DFT-r2SCAN gives a freestanding 0.71-nm-thick (111)-oriented thin film of Ag (silver) (Fm-3m, cubic) (3 atomic layers, with 6.9 Cl atoms/nm² adsorbed in an ordered layer on the top face) a perpendicular offset Δz of Cl above the highest-lying atom of the film of 1.93 Å and a minimum distance between adsorbed Cl and its nearest Ag neighbor of 2.51 Å.